Computed values

1. a-SiO2 with a surface OH coverage of 4.1 per nm², reaction [C4H7O2]* + HfCp(NMe2)3 → NMe2* + [C4H7O2]Hf(C5H5)(NMe2)2 (HfCp(NMe2)3 = (cyclopentadienyl)tris(dimethylamido)hafnium) at a full inhibitor layer of butanoic acid (bound by nPrCOOH + OH* → C4H7O2* + H2O; 3.4 per nm²), less one molecule per cell,, slab cell with a surface area of 1.45 nm²: rev-vdW-DF2//r²SCAN+rVV10 (remark: not checked against measurements; a higher saddle may lie on the way; an unconfirmed saddle; one patch of a glass that a learned potential made; the slab has a lower form) E_TS − E(separated reactants) 0.70 eV, transition-state energy relative to the adsorbed state 1.80 eV
2. clean W(110) surface, reaction Hf(OtBu)4 → C16H35HfO4* + H* (by C-H scission; Hf(OtBu)4 = tetrakis(tert-butoxo)hafnium) at a full inhibitor layer of butanal (bound by butanal → C4H7O* + ½ H2; 4.0 per nm²), less one molecule per cell,, slab cell with a surface area of 1.48 nm²: r²SCAN+rVV10 (remark: not checked against measurements) E_TS − E(separated reactants) -0.14 eV, transition-state energy relative to the adsorbed state 1.01 eV, transition-state destabilization by the inhibitor (positive if raised), inhibited minus uninhibited surface at their respective best sites 2.77 eV, E(adsorbed products) − E(separated reactants) -1.15 eV
3. bare amorphous Al2O3, reaction MoF6 → MoF5* + F*, 1.11 nm² cell: rev-vdW-DF2//r²SCAN+rVV10 (remark: r2SCAN+rVV10 missed its lab check on barriers; a higher saddle may lie on the way; one patch of a glass that a learned potential made) E_TS − E(separated reactants) -2.07 eV
4. clean Ru(0001) surface, reaction Ru(EtCp)(NC4H4) → C11H12NRu* + H* (by C-H scission; Ru(EtCp)(NC4H4) = (ethylcyclopentadienyl)(pyrrolyl)ruthenium), slab cell with a surface area of 1.01 nm²: r²SCAN+rVV10 (remark: this method missed its lab check on barriers; crowded by its periodic images) E_TS − E(separated reactants) -3.45 eV
5. amorphous Si3N4 with 4.3 NH2 and 4.3 NH per nm², reaction Mo(CO)6 → Mo(CO)5* + CO at a full inhibitor layer of CF3COOH (bound by CF3COOH + NH2* → C2O2F3* + NH3; 3.4 per nm²), 1.16 nm² cell: optB88-vdW//r²SCAN+rVV10 (remark: not checked against measurements; from a constrained structure, not a true saddle; its edge-sharing tetrahedra may be unusually reactive; one patch of a glass that a learned potential made; the slab has a lower form) E_TS − E(separated reactants) 1.11 eV, transition-state energy relative to the adsorbed state 1.90 eV, transition-state destabilization by the inhibitor (positive if raised), inhibited minus uninhibited surface at their respective best sites 0.68 eV
6. amorphous HfO2 with 6.7 OH per nm², reaction MoO2Cl2 → MoO2Cl* + Cl* at a full inhibitor layer of acetylacetone (enol) (bound by Hacac + OH* → C5H7O2* + H2O; 3.3 per nm²), 1.19 nm² cell: rev-vdW-DF2//r²SCAN+rVV10 (remark: not checked against measurements; from a constrained structure, not a true saddle; one patch of a glass that a learned potential made; the top may be a constrained point on the way into the layer) E_TS − E(separated reactants) 0.48 eV, transition-state destabilization by the inhibitor (positive if raised), inhibited minus uninhibited surface at their respective best sites 1.83 eV
7. clean Mo(110) surface, reaction MoO2Cl2 → MoO2Cl* + Cl* at a full inhibitor layer of hexanethiol (bound by HexSH → C6H13* + S* + ½ H2; 2.6 per nm²), slab cell with a surface area of 1.54 nm²: rev-vdW-DF2//r²SCAN+rVV10 (remark: not checked against measurements; a higher saddle may lie on the way; from a constrained structure, not a true saddle; the inhibitors move aside, over an unknown barrier) E_TS − E(separated reactants) -1.91 eV, transition-state energy relative to the adsorbed state 0.22 eV
8. TiN(111), with a full layer of O in the places of the next N, and H on one O in three, carrying the product of O-H* + MoO2Cl2 → O-MoO2Cl* + HCl, reaction MoO2Cl* + H2 → MoHOCl(OH)*, slab cell with a surface area of 0.93 nm²: RPBE//r²SCAN+rVV10 (remark: not checked against measurements; a structure isn't fully relaxed; the reference surface relaxed to a lower form; the surface rearranged as it relaxed) E_TS − E(separated reactants) 1.25 eV, E(adsorbed products) − E(separated reactants) 0.22 eV